Simulation summary

Cd$_5$HgS$_4$Se$_2$ in P$\bar{3}$m1 by r2SCAN+SOC → calculated E$_{gap}$ 0.00 eV